Computed values

HSE06-D3(BJ)//r²SCAN+rVV10 with a CCSD(T) cluster correction run on α-cristobalite SiO2(101) with 4.9 single silanols per nm², etch step (*O)3GeF + HF(g) → (*O)2GeF2 + *OH (HF breaking the Ge-O back bond; Ge in place of the reacting Si atom), 1.63 nm² cell (remark: not checked against measurements) finished: binding energy of the reactant to the surface (negative if bound) = -0.61 eV, E_rxn (product minus isolated reactants) = -0.08 eV
r²SCAN+rVV10 run on otherwise H-covered Si(001)-2×1, reaction Si3H8(g) → Si2H5* + SiH3* (dissociative adsorption) at neighbouring atoms of two dimers in one row (bare Si and bare Si), 2.36 nm² cell (remark: not checked against measurements) finished: binding energy before reaction (negative if bound) = -0.50 eV, energy change on going from the separated reactants to the product = -2.83 eV